Simulation summary

A phosphorus dopant on an oxygen site (PO) (2-fold site) in pyrochlore In2Ge2O7 (site fraction 1/28) was studied in MACE-MPA-0 (machine-learned potential), where its substitution energy equals 5.63 eV.

Within PBEsol, a silicon dopant on a gallium site (SiGa) (8-fold site) in Ba-Ga-Al compound BaGa3Al4 (P4/mmm, #123) (site fraction 1/24) is found to have a substitution energy of 0.18 eV.

An arsenic dopant on a phosphorus site (AsP) in α-BaHfP2O8 (site fraction 1/6) was studied in HSE06, where its substitution energy equals 4.12 eV.

A silicon dopant on a platinum site (SiPt) (4-fold site) in palladium platinum nickel germanide Pd3Pt2NiGe3 (Pm, #6) (site fraction 1/8) was studied in optB88-vdW (remark: doubtful: it includes the strain energy of another functional's geometry), where its substitution energy equals 2.03 eV.

Within r²SCAN+D3(BJ), Na substituting for Sr in SrCa2ZnN (Pmmm) (1 in 6) is found to have a substitution energy of 1.04 eV.

Within AM05, Ag substituting for Ir (14-fold site) in RuIr2NiAl4 (P4mm) (1 in 8) (remark: doubtful: it includes the strain energy of another functional's geometry) is found to have a substitution energy of 2.21 eV.

Within MACE-MPA-0 (machine-learned potential), a tantalum dopant on a niobium site (TaNb) (site 1 of 3) in niobium molybdenum aluminum carbide Nb3MoAl2C2 (P3m1, #156) (site fraction 1/12) is found to have a substitution energy of 0.00 eV.

Within PBEsol+D3(BJ), a tellurium dopant on a selenium site (TeSe) (6-fold site) in rhombohedral Bi2Se3 (site fraction 1/21) (remark: doubtful: it includes the strain energy of another functional's geometry) is found to have a substitution energy of 0.54 eV.

Within r2SCAN, Hg substituting for Al (next to 6 Al and 6 Co) in Co2Al5 (P63/mmc) (1 in 20) is found to have a substitution energy of 2.53 eV.

A zirconium dopant on a niobium site (ZrNb) in niobium arsenide NbAs2 (C2/m, #12) (site fraction 1/16) was studied in r2SCAN, where its substitution energy equals -0.46 eV.

An osmium dopant on an iron site (OsFe) in Hf-Fe-Pt compound Hf4FePt (P4/mcc, #124) (site fraction 1/4) was studied in LDA (remark: doubtful: it includes the strain energy of another functional's geometry), where its substitution energy equals -0.16 eV.

A chromium dopant on a tantalum site (CrTa) in WC-type TaN (site fraction 1/18) was studied in GAM, where its substitution energy equals 1.88 eV.

Within r2SCAN, an indium dopant on a zinc site (InZn) in magnesium zinc rhodium oxide MgZnRhO4 (Imma, #74) (site fraction 1/4) is found to have a substitution energy of -0.80 eV.

A gold dopant on a zinc site (AuZn) in magnesium copper zinc phosphide Mg3Cu2Zn2P4 (P-3m1, #164) (site fraction 1/8) was studied in PET-OMat-S (machine-learned potential), where its substitution energy equals 0.55 eV.

Within SCAN+rVV10, a cobalt dopant on a silicon site (CoSi) (site 3 of 5) in SiGe (Pmm2, #25) (site fraction 1/16) (remark: doubtful: it includes the strain energy of another functional's geometry) is found to have a substitution energy of 1.66 eV.

As substituting for Ge (site 1 of 3) in La2Ni3MnGe4 (P-4m2) (1 in 16) was studied in r²SCAN+rVV10, where its substitution energy equals -0.42 eV.

Within HSE06, a selenium dopant on a sulfur site (SeS) (site 2 of 3) in K3HWOS4 (Pmn21, #31) (site fraction 1/16) is found to have a substitution energy of 0.30 eV.

A palladium dopant on a gold site (PdAu) in lithium gold phosphide LiAuP2 (Cc, #9) (site fraction 1/10) was studied in r2SCAN, where its substitution energy equals 0.44 eV.

Within PBEsol, In substituting for Zr in ZrO2 (Pca21) (1 in 8) is found to have a substitution energy of 7.80 eV.

Within vdW-DF2, an iridium dopant on a ruthenium site (IrRu) in Mg-Y-Ru compound Mg7Y3Ru (P63/mmc, #194) (site fraction 1/4) is found to have a substitution energy of -1.10 eV.

A sulfur dopant on a tellurium site (STe) in NaCl-type GaTe (site fraction 1/27) was studied in r²SCAN+SOC (remark: doubtful: it includes the strain energy of another functional's geometry), where its substitution energy equals -0.33 eV.

A gallium dopant on a zinc site (GaZn) (6-fold site) in Au-Zn-Sn compound Au6Zn8Sn (R-3, #148) (site fraction 1/16) was studied in PBEsol, where its substitution energy equals -0.02 eV.

A nickel dopant on a platinum site (NiPt) in fluorite-type PtSn2 (site fraction 1/8) was studied in HSE06, where its substitution energy equals 1.12 eV.

La substituting for Sr in Sr3MoO6 (R-3) (1 in 12) was studied in PBEsol, where its substitution energy equals -0.88 eV.

An antimony dopant on a copper site (SbCu) in Pt-Cu compound Pt7Cu (Fm-3m, #225) (site fraction 1/4) was studied in PET-OMat-S (machine-learned potential), where its substitution energy equals -0.25 eV.

Within vdW-DF2, a bismuth dopant on a tellurium site (BiTe) (site 2 of 3) in WMo3Se5Te3 (Pm, #6) (site fraction 1/6) is found to have a substitution energy of 1.27 eV.

Within PET-OMat-S (machine-learned potential), an iron dopant on an indium site (FeIn) in rock-salt InN (Fm-3m, #225) (site fraction 1/16) is found to have a substitution energy of 1.39 eV.

Ge substituting for Si in Zn2SnSiP4 (I-4) (1 in 5) was studied in HSE06 (remark: doubtful: it includes the strain energy of another functional's geometry), where its substitution energy equals 0.44 eV.

Within HSE06+D3(BJ), a hafnium dopant on a zirconium site (HfZr) in zirconium telluride ZrTe3 (P21/m, #11) (site fraction 1/8) is found to have a substitution energy of 0.35 eV.

A strontium dopant on a scandium site (SrSc) in 2H-ScCuO2 (P63/mmc, #194) (site fraction 1/8) was studied in r²SCAN+D3(BJ), where its substitution energy equals 4.25 eV.

Within PBEsol, a cadmium dopant on a gallium site (CdGa) (4-fold site) in Sc-Ru-Co-Ga compound Sc3RuCoGa4 (P3, #143) (site fraction 1/12) is found to have a substitution energy of 1.14 eV.

A hafnium dopant on a titanium site (HfTi) (13-fold site) in Ti-Mn-Cu compound Ti4MnCu (P4/mmm, #123) (site fraction 1/16) was studied in r²SCAN+SOC, where its substitution energy equals 0.33 eV.